{"compound": "tetragonal RuTa6Zr", "space_group": "I4/mmm, No. 139", "method": "r2SCAN", "density [g/cm³]": 14.95, "mean distance to the nearest neighbour [Å]": 2.834, "lattice constant a [Å]": 4.659, "lattice constant c [Å]": 13.08, "mean distance from the Zr site to its 8 nearest neighbours [Å]": 2.835}
{"compound": "Bi3GaS3Te3", "space_group": "Pm", "system": "+2.4% biaxial strain in the (001) plane, other dimensions held", "method": "rev-vdW-DF2", "median energy of the optical transitions [eV]": 2.571, "energy relative to the unstrained cell [meV/atom]": 7.950, "mean in-plane stress, positive in tension [GPa]": 1.764}
{"compound": "NiPtTe10", "space_group": "C2/m", "system": "+1% biaxial strain in the (001) plane", "method": "PBEsol", "volume [Å³ per atom]": 27.9}
{"compound": "monoclinic ordered Y2Ga0.5Al0.5N3", "space_group": "C2/m, No. 12", "method": "mBEEF", "mean electron effective mass [electron masses]": 0.36}
{"compound": "Cs2BiSbO4", "space_group": "C2", "method": "LDA", "computed band gap [eV]": 2.21}
{"compound": "Pd3Ni5", "space_group": "Cmmm", "method": "PBEsol", "net magnetic moment [μB per atom]": 0.55}
{"compound": "monoclinic As2C2O6S2", "space_group": "C2/c, No. 15", "system": "pressurized to 6 GPa", "method": "SevenNet-0+D3(BJ) (machine-learned potential)", "volume [Å³ per atom]": 12.2}
{"compound": "orthorhombic GaPt2Sc3", "space_group": "Immm, No. 71", "system": "biaxial ε_∥ = +1%, (010) plane", "method": "SevenNet-0 (machine-learned potential)", "volume [Å³ per atom]": 19.3}
{"compound": "CoCu2", "space_group": "P-3m1", "method": "r2SCAN", "net magnetic moment [μB per atom]": 0.59}
{"compound": "HfZrO2Se2", "space_group": "Pmm2", "method": "PBEsol", "formation energy [eV per atom]": -2.22}
{"compound": "orthorhombic Pd2Pt6Si", "space_group": "Immm, No. 71", "system": "under uniaxial strain of -0.5% in the [010] direction", "method": "r2SCAN", "lattice constant a [Å]": 3.917, "lattice constant b [Å]": 8.198, "lattice constant c [Å]": 8.331, "density [g/cm³]": 17.52, "mean distance to the nearest neighbour [Å]": 2.690, "shortest distance from Si to its first shell of neighbours [Å]": 2.691}
{"compound": "orthorhombic AuRbS2", "space_group": "Cmcm, No. 63", "method": "r2SCAN", "hole mass (harmonic mean over directions) [m_e]": 1.228}